Relaxed structures from a DFT study of the B20 CoSi(001) / 7 atomic planes of Ti-terminated rock-salt TiN(111) / B20 CoSi(001) junction

They can include metastable forms and reference structures, such as a clean host or a free molecule. Learned potentials proposed many of the starting structures, and made any amorphous part.

One of the parted halves (50 Co and 50 Si atoms, net moment 1.1 μB), relaxed in r2SCAN with the first 40 atoms held:
100
Lattice="6.1268 0 0 -3.0634 15.5127 0 0 0 44" pbc="T T F"
Co 4.593 0.258 6.5
Co 1.529 3.361 6.5
Co 4.593 6.463 6.5
Co 1.529 9.566 6.5
Co -1.534 12.669 6.5
Si 3.638 2.454 6.55
Si 0.574 5.556 6.55
Si 3.638 8.659 6.55
Si 0.574 11.761 6.55
Si -2.489 14.864 6.55
Co 2.17 0.901 7.418
Si -0.002 1.873 7.373
Co 5.233 4.003 7.418
Si 3.061 4.975 7.373
Co 2.17 7.106 7.418
Si -0.002 8.078 7.373
Co -0.894 10.209 7.418
Si 3.061 11.18 7.373
Co 2.17 13.311 7.418
Si -0.002 14.283 7.373
Co 3.066 3.1 8.7
Co 0.002 6.203 8.7
Co 3.066 9.305 8.7
Co 0.002 12.408 8.7
Co -3.061 15.511 8.7
Si 4.021 0.905 8.75
Si 0.958 4.007 8.75
Si 4.021 7.11 8.75
Si 0.958 10.213 8.75
Si -2.106 13.315 8.75
Si 1.534 1.486 9.572
Co 5.489 2.458 9.617
Si 4.597 4.589 9.572
Co 2.425 5.56 9.617
Si 1.534 7.691 9.572
Co -0.638 8.663 9.617
Si -1.53 10.794 9.572
Co 2.425 11.765 9.617
Si 1.534 13.896 9.572
Co -0.638 14.868 9.617
Co 4.591 0.252 10.912
Co 1.53 3.355 10.909
Co 4.593 6.459 10.908
Co 1.529 9.561 10.908
Co -1.535 12.666 10.909
Si 3.638 2.452 10.971
Si 0.576 5.554 10.97
Si 3.638 8.655 10.969
Si 0.575 11.759 10.963
Si -2.486 14.858 10.964
Co 2.17 0.893 11.841
Si -0.001 1.878 11.779
Co 5.236 4.001 11.832
Si 3.065 4.976 11.781
Co 2.173 7.103 11.829
Si 0.002 8.077 11.78
Co -0.891 10.205 11.824
Si 3.065 11.179 11.774
Co 2.173 13.313 11.825
Si -0.001 14.276 11.78
Co 0.008 0.023 13.103
Co 3.071 3.122 13.117
Co 0.006 6.224 13.114
Co 3.069 9.325 13.112
Co 0.009 12.419 13.116
Si 4.01 0.91 13.187
Si 0.948 4.008 13.189
Si 4.011 7.11 13.186
Si 0.947 10.213 13.182
Si -2.114 13.307 13.175
Si 1.536 1.482 14.014
Co 5.487 2.435 14.015
Si 4.602 4.584 14.009
Co 2.424 5.541 14.013
Si 1.538 7.686 14.005
Co -0.641 8.644 14.012
Si -1.525 10.789 14.001
Co 2.426 11.745 14.007
Si 1.532 13.89 13.998
Co -0.661 14.85 13.998
Co 4.642 0.257 15.282
Co 1.581 3.359 15.293
Co 4.642 6.465 15.29
Co 1.579 9.566 15.287
Co -1.479 12.675 15.287
Si 3.698 2.457 15.575
Si 0.632 5.56 15.564
Si 3.695 8.662 15.562
Si 0.633 11.764 15.551
Si -2.432 14.875 15.567
Co 5.264 3.97 16.141
Co 2.199 7.07 16.142
Co -0.866 10.178 16.139
Co 2.202 13.279 16.137
Co 2.194 0.87 16.158
Si 0.069 1.858 16.201
Si 3.138 4.952 16.189
Si 0.072 8.058 16.186
Si 3.135 11.159 16.176
Si 0.071 14.266 16.183

One of the parted halves (50 Co, 36 N, 50 Si and 48 Ti atoms), relaxed in r2SCAN with the first 40 atoms held:
184
Lattice="6.1268 0 0 -3.0634 15.5127 0 0 0 44" pbc="T T F"
Si 3.832 0.704 34.028
Co 2.877 2.899 33.978
Si 0.769 3.806 34.028
Co -0.187 6.002 33.978
Si 3.832 6.909 34.028
Co 2.877 9.104 33.978
Si 0.769 10.011 34.028
Co -0.187 12.207 33.978
Si -2.295 13.114 34.028
Co 2.877 15.309 33.978
Si 1.345 1.285 34.85
Co 5.3 2.256 34.895
Si 4.408 4.387 34.85
Co 2.236 5.359 34.895
Si 1.345 7.49 34.85
Co -0.827 8.462 34.895
Si -1.718 10.592 34.85
Co 2.236 11.564 34.895
Si 1.345 13.695 34.85
Co -0.827 14.667 34.895
Co 4.404 0.057 36.177
Si 3.449 2.252 36.228
Co 1.341 3.16 36.177
Si 0.385 5.355 36.228
Co 4.404 6.262 36.177
Si 3.449 8.458 36.228
Co 1.341 9.365 36.177
Si 0.385 11.56 36.228
Co -1.723 12.467 36.177
Si -2.678 14.663 36.228
Co 1.981 0.7 37.095
Si -0.191 1.671 37.05
Co 5.044 3.802 37.095
Si 2.872 4.774 37.05
Co 1.981 6.905 37.095
Si -0.191 7.876 37.05
Co -1.083 10.007 37.095
Si 2.872 10.979 37.05
Co 1.981 13.11 37.095
Si -0.191 14.081 37.05
Ti 1.843 5.622 18.245
Ti 4.908 5.622 18.245
Ti 1.843 0.427 18.286
Ti 4.909 0.426 18.285
Ti 0.313 3.013 18.253
Ti 3.376 3.016 18.255
Ti 0.311 8.222 18.268
Ti 3.376 8.221 18.267
Ti -1.22 10.801 18.302
Ti 1.844 10.801 18.3
Ti 0.311 13.37 18.311
Ti 3.376 13.369 18.306
N 1.844 3.885 19.336
N 4.907 3.885 19.335
N 0.311 6.484 19.346
N 3.376 6.484 19.344
N 0.313 1.291 19.369
N 3.376 1.29 19.366
N -1.221 9.074 19.382
N 1.843 9.074 19.381
N 0.311 11.651 19.407
N 3.374 11.652 19.407
N -1.221 14.226 19.405
N 1.844 14.225 19.403
Ti 0.312 4.75 20.537
Ti 3.375 4.751 20.537
Ti 1.845 2.158 20.569
Ti 4.907 2.156 20.556
Ti -1.22 7.338 20.561
Ti 1.845 7.341 20.557
Ti 0.313 9.924 20.612
Ti 3.373 9.92 20.598
Ti -1.224 12.504 20.626
Ti 1.845 12.502 20.617
Ti -2.753 15.082 20.606
Ti 0.314 15.085 20.616
N 4.909 0.435 21.844
N 0.314 3.017 21.796
N 3.377 3.017 21.795
N 1.842 5.611 21.778
N 4.909 5.611 21.779
N 0.31 8.2 21.825
N 3.373 8.202 21.819
N 1.843 0.433 21.85
N -1.222 10.782 21.868
N 1.841 10.782 21.866
N 0.313 13.368 21.881
N 3.375 13.366 21.877
Ti 1.84 3.904 23.017
Ti 4.911 3.875 22.981
Ti 0.333 6.48 23.034
Ti 3.361 6.465 23.019
Ti 0.317 1.292 23.06
Ti 3.368 1.3 23.071
Ti 1.827 9.047 23.083
Ti -1.22 9.06 23.086
Ti 3.377 11.629 23.105
Ti 0.303 11.66 23.121
Ti -1.206 14.248 23.133
Ti 1.84 14.218 23.118
N 1.832 2.174 24.25
N 4.894 2.19 24.22
N 0.346 4.737 24.172
N 3.379 4.764 24.17
N -1.196 7.298 24.211
N 1.793 7.299 24.263
N 0.31 9.88 24.31
N 3.38 9.889 24.308
N -1.209 12.484 24.317
N 1.823 12.495 24.335
N -2.726 15.117 24.279
N 0.309 15.116 24.318
Ti 3.357 3.11 25.289
Ti 4.933 5.564 25.279
Ti 3.348 8.083 25.27
Ti 4.924 0.499 25.383
Ti 0.294 3.065 25.368
Ti 1.89 5.567 25.412
Ti 1.826 10.731 25.432
Ti 3.383 13.351 25.389
Ti 0.303 8.09 25.496
Ti -1.212 10.734 25.508
Ti 0.308 13.349 25.513
Ti 1.864 0.517 25.575
Si 3.534 1.968 27.445
Co 1.505 3.105 27.354
Si 0.35 5.414 27.388
Co 4.357 6.438 27.369
Co 1.386 9.35 27.421
Si 0.419 11.539 27.47
Co -1.702 12.446 27.464
Si -2.597 14.648 27.51
Co 1.319 15.373 27.522
Si 3.581 8.594 27.58
Si -0.125 1.57 27.843
Si 2.937 4.744 27.931
Co 5.07 3.725 28.056
Si 2.882 10.962 28.137
Co 1.987 6.897 28.224
Si -0.18 7.892 28.217
Si -0.243 13.999 28.207
Co 1.984 13.051 28.299
Co 1.978 0.636 28.384
Co -1.039 10.041 28.39
Co 2.917 2.91 29.515
Si 0.771 3.779 29.517
Co -0.208 5.984 29.535
Si 3.796 6.902 29.627
Co 2.859 9.12 29.633
Co -0.181 12.205 29.64
Co 2.867 15.332 29.609
Si 3.841 0.705 29.667
Si 0.783 10.017 29.667
Si -2.306 13.108 29.653
Si 4.417 4.382 30.348
Si 1.325 1.308 30.441
Co 2.211 5.343 30.445
Si 1.331 7.477 30.418
Si 1.345 13.709 30.436
Co 5.295 2.276 30.483
Co -0.842 8.448 30.505
Si -1.728 10.604 30.483
Co 2.23 11.569 30.518
Co -0.844 14.661 30.532
Co 4.404 0.063 31.796
Si 3.449 2.269 31.809
Co 1.339 3.17 31.752
Si 0.383 5.341 31.799
Co 4.402 6.24 31.755
Si 3.444 8.442 31.838
Co 1.335 9.351 31.8
Si 0.385 11.556 31.848
Co -1.728 12.473 31.806
Si -2.684 14.671 31.837
Si -0.193 1.686 32.64
Si 2.869 4.769 32.619
Si -0.195 7.865 32.645
Co 1.981 0.718 32.687
Co 5.044 3.809 32.68
Co 1.974 6.891 32.682
Co -1.089 10 32.7
Si 2.867 10.982 32.66
Co 1.976 13.117 32.697
Si -0.191 14.091 32.66

One of the parted halves (50 Co, 36 N, 50 Si and 48 Ti atoms, net moment 5.8 μB), relaxed in r2SCAN with the first 40 atoms held:
184
Lattice="6.1268 0 0 -3.0634 15.5127 0 0 0 44" pbc="T T F"
Si 3.832 0.704 34.028
Co 2.877 2.899 33.978
Si 0.769 3.806 34.028
Co -0.187 6.002 33.978
Si 3.832 6.909 34.028
Co 2.877 9.104 33.978
Si 0.769 10.011 34.028
Co -0.187 12.207 33.978
Si -2.295 13.114 34.028
Co 2.877 15.309 33.978
Si 1.345 1.285 34.85
Co 5.3 2.256 34.895
Si 4.408 4.387 34.85
Co 2.236 5.359 34.895
Si 1.345 7.49 34.85
Co -0.827 8.462 34.895
Si -1.718 10.592 34.85
Co 2.236 11.564 34.895
Si 1.345 13.695 34.85
Co -0.827 14.667 34.895
Co 4.404 0.057 36.177
Si 3.449 2.252 36.228
Co 1.341 3.16 36.177
Si 0.385 5.355 36.228
Co 4.404 6.262 36.177
Si 3.449 8.458 36.228
Co 1.341 9.365 36.177
Si 0.385 11.56 36.228
Co -1.723 12.467 36.177
Si -2.678 14.663 36.228
Co 1.981 0.7 37.095
Si -0.191 1.671 37.05
Co 5.044 3.802 37.095
Si 2.872 4.774 37.05
Co 1.981 6.905 37.095
Si -0.191 7.876 37.05
Co -1.083 10.007 37.095
Si 2.872 10.979 37.05
Co 1.981 13.11 37.095
Si -0.191 14.081 37.05
Ti 0.299 2.994 18.228
Ti 3.358 2.996 18.229
Ti 1.826 5.604 18.22
Ti 4.892 5.603 18.221
Ti 0.296 8.204 18.244
Ti 3.359 8.202 18.243
Ti 1.827 0.41 18.259
Ti 4.893 0.408 18.259
Ti -1.234 10.785 18.276
Ti 1.827 10.783 18.275
Ti 0.293 13.352 18.284
Ti 3.362 13.351 18.28
N 3.359 1.27 19.35
N 1.827 3.865 19.319
N 4.891 3.866 19.317
N 0.295 6.465 19.329
N 3.36 6.464 19.326
N 0.298 1.271 19.353
N -1.236 9.055 19.363
N 1.826 9.055 19.362
N 0.295 11.632 19.391
N 3.359 11.633 19.389
N -1.237 14.207 19.387
N 1.828 14.206 19.384
Ti 1.829 2.137 20.548
Ti 4.89 2.135 20.533
Ti 0.295 4.729 20.516
Ti 3.359 4.73 20.516
Ti -1.236 7.317 20.54
Ti 1.829 7.319 20.535
Ti 0.297 9.903 20.592
Ti 3.356 9.9 20.576
Ti -1.24 12.483 20.606
Ti 1.828 12.481 20.594
Ti -2.769 15.061 20.585
Ti 0.298 15.064 20.596
N 1.827 0.412 21.825
N 4.893 0.414 21.819
N 0.298 2.996 21.771
N 3.361 2.997 21.77
N 1.825 5.591 21.754
N 4.892 5.59 21.755
N 0.293 8.178 21.801
N 3.357 8.182 21.794
N -1.238 10.761 21.844
N 1.825 10.762 21.841
N 0.297 13.347 21.856
N 3.358 13.346 21.853
Ti 0.302 1.272 23.042
Ti 1.825 3.885 23.001
Ti 4.896 3.853 22.965
Ti 3.343 6.446 23.002
Ti 0.318 6.459 23.016
Ti 3.353 1.278 23.051
Ti -1.238 9.042 23.07
Ti 1.812 9.025 23.064
Ti 0.285 11.64 23.104
Ti 3.36 11.608 23.087
Ti -1.221 14.228 23.115
Ti 1.824 14.194 23.099
N 1.815 2.154 24.229
N 4.881 2.169 24.198
N 0.33 4.717 24.151
N 3.363 4.744 24.151
N -1.214 7.277 24.193
N 1.776 7.278 24.245
N 0.291 9.86 24.291
N 3.363 9.869 24.288
N -1.227 12.464 24.299
N 1.807 12.475 24.315
N -2.741 15.096 24.26
N 0.293 15.095 24.3
Ti 3.331 8.067 25.249
Ti 0.277 3.045 25.346
Ti 3.341 3.085 25.264
Ti 4.916 5.542 25.257
Ti 4.91 0.479 25.357
Ti 1.878 5.547 25.398
Ti 1.808 10.708 25.405
Ti 3.367 13.332 25.37
Ti 0.287 8.073 25.473
Ti -1.234 10.716 25.491
Ti 0.292 13.329 25.489
Ti 1.85 0.5 25.558
Co 1.503 3.082 27.336
Si 3.535 1.955 27.427
Si 0.335 5.392 27.363
Co 4.354 6.432 27.358
Co 1.385 9.333 27.405
Si 0.417 11.524 27.447
Co -1.703 12.435 27.459
Si -2.602 14.631 27.493
Co 1.316 15.361 27.508
Si 3.584 8.59 27.559
Si -0.123 1.547 27.792
Si 2.94 4.724 27.89
Co 5.071 3.7 28.046
Si 2.878 10.949 28.108
Co 1.981 6.877 28.213
Si -0.187 7.89 28.196
Si -0.244 13.99 28.186
Co 1.98 13.033 28.301
Co 1.975 0.627 28.378
Co -1.041 10.037 28.378
Co 2.917 2.908 29.5
Si 0.772 3.772 29.496
Co -0.189 5.986 29.516
Si 3.807 6.906 29.609
Co 2.862 9.119 29.622
Si 0.785 10.006 29.647
Co -0.166 12.203 29.624
Si -2.3 13.105 29.64
Co 2.874 15.328 29.597
Si 3.848 0.699 29.651
Si 4.425 4.379 30.328
Si 1.323 1.304 30.433
Co 2.209 5.341 30.425
Si 1.337 7.48 30.412
Si 1.349 13.71 30.43
Co 5.293 2.274 30.48
Co -0.837 8.447 30.497
Si -1.721 10.596 30.473
Co 2.222 11.566 30.507
Co -0.847 14.659 30.521
Co 1.343 3.167 31.735
Co 4.407 6.229 31.736
Co 4.404 0.059 31.786
Si 3.45 2.265 31.8
Si 0.388 5.34 31.787
Si 3.449 8.437 31.828
Co 1.343 9.354 31.79
Si 0.387 11.554 31.846
Co -1.724 12.465 31.788
Si -2.682 14.666 31.829
Si -0.189 1.679 32.627
Si 2.874 4.765 32.605
Si -0.19 7.861 32.63
Si 2.874 10.979 32.649
Co 1.983 0.718 32.684
Co 5.051 3.802 32.677
Co 1.979 6.887 32.678
Co -1.086 9.993 32.697
Co 1.984 13.114 32.692
Si -0.188 14.087 32.654
